Simulation summary

According to SevenNet-l3i5 (machine-learned potential), SnZrSr2O6 (No. 123) has an atomic volume of 14.3 Å³/atom.